Computed values

When a sheet of Al4Ta3NbTe16 is calculated with PBE (remark: doubtful: it includes the strain energy of another functional's geometry), the mixing enthalpy ΔH_mix with respect to AlNbTe4 and AlTaTe4 in the same 2D structure is -0.259 meV per atom.